DFT results

InNa₃P₂ in P2₁/c, No. 14 / r2SCAN / α_V/3 at 300 K (r2SCAN, full QHA): 25.2 ppm/°C / r²SCAN fraction of the positive part of CTE(300 K) compensated by modes with γ_i < 0: 0.0 % / Young's modulus × (r2SCAN average linear CTE at 300 K)²: 28.0 J/(m³ K²)
ZrTi2S6 in R-3 / r²SCAN+rVV10 (remark: without LO-TO splitting) / highest-frequency Γ mode without LO–TO splitting: 360 cm-1
In₂LiRu in Fm-3m, No. 225 / PBEsol / λ⟨ω²⟩: 83 meV² / logarithmic average phonon frequency ω_log: 12.1 meV / thermodynamic critical magnetic field at 0 K: 0 mT
InNbTi₂ in P4/mmm, No. 123 / isotropic Eliashberg theory in PBEsol / isotropic Eliashberg T_c: 2.6 K
CaZn in Cmcm / r²SCAN+rVV10 / theoretical E_g: 0.00 eV
Li₃O₆SbTi in C2, No. 5 / r2SCAN / optical dielectric constant: 3.80 / frequency of the lowest Γ-point optical mode: 79 cm-1 / highest Γ-point phonon frequency including LO–TO splitting: 752 cm-1 / frequency of the softest polar mode: 79 cm-1 / zero-frequency birefringence: 1.67
Al₂La₃Y₃ in P-6m2, No. 187 / r2SCAN / formation energy: -0.20 eV atom⁻¹
Rb2Pd3S4 in Fmmm / r²SCAN+rVV10 with independent particles and HSE06's gap, at long wavelengths / zero-frequency birefringence at the independent-particle level: 0.026 / n(0) (IPA): 2.54
BiSeBr in Pmn21 / r²SCAN+rVV10 with independent particles and r²SCAN+rVV10's gap, at long wavelengths / zero-frequency birefringence at the independent-particle level: 0.303 / n(0) (IPA): 3.14
CaN₂NaNi₂ in P-4m2, No. 115 / r2SCAN / density ρ: 4.01 g/cm³ / energy above the lowest-energy combination of other phases: 46 meV per atom / E_coh: 4.08 eV atom⁻¹ / density of states at the Fermi level: 0.36 per eV per atom
NbSbO4 in P-1 / r2SCAN / formation energy: -2.24 eV atom⁻¹
Li₂Si in R-3m, No. 166 / r2SCAN / ρ_ph(300 K) along the best-conducting direction (r2SCAN): 13.49 μΩ cm